Computed values

Mn replacing Sc at the Σ3 (112) symmetric tilt boundary about [1-10] in Cu3Au-type Al<sub>3</sub>Sc, one solute atom per 1.64 nm²
functional: RPBE
remark: not checked against measurements
segregation energy from a substitutional site in bulk Al3Sc (negative if bound) (most stable site): -0.80 eV

Cu substituting for Sc at the coincidence interface of Al3Sc(111) with Ti-terminated TiN(111), substituting for Sc 1.3 Å from the interface plane, one solute atom per 0.87 nm², matched at 1:4 surface cells, rotated by 0°, TiN strained by -3.4% and -3.4%
functional: r²SCAN
remark: not checked against measurements; an idealized interface, with no sites tried inside the TiN
segregation energy from a substitutional site in bulk Al3Sc (negative if bound): -1.23 eV